According to r2SCAN+rVV10, 197Au Mössbauer spectroscopy of BaIrAuBi₂ in P2₁/m, monoclinic has a ΔEQ(Au) of -0.54 mm/s, a principal EFG component Vzz at the Au site of -5.04 ×10²¹ V/m² and a (Vxx − Vyy)/Vzz at the Au site of 0.26.

According to HSE06 + SOC, TeSe₅ in C2, monoclinic has a number density of carriers of each sign without doping at 600 K of 2e+14 per cm³.